Simulation summary

| formula | space group | system | method | remark | result |
|---|---|---|---|---|---|
| cubic In2O3 | - | Mo-F pair (Mo_In–F_i), charge +1, spin 1/2, on the In site with 6 O at a mean 2.19 Å, about C1 symmetry, nucleus: In with 6 O at 2.12 to 2.25 Å, 3.37 Å from the atom with the most spin | hybrid DFT (HSE06) | - | CQ(¹¹⁵In) 130 MHz; nuclear quadrupole coupling asymmetry η 0.58; spin density integrated over the atom's Voronoi cell 0.005 electrons; net s-electron spin within the atom's projector augmented-wave sphere 0.004 electrons; site-projected net spin of p character (PAW sphere) 0.002 electrons |
| InGaZnO4 | P2/m, #10 | Ga-site Re (Re_Ga), Ga and Zn ordered in rows, charge +2, spin 1, about Cs symmetry, nucleus: In with 6 O at 2.13 to 2.25 Å, 3.69 Å from the atom with the most spin, mean of 2 alike | r2SCAN on HSE06 geometries | the sign means little, as η is near 1 | CQ(¹¹⁵In) 149 MHz |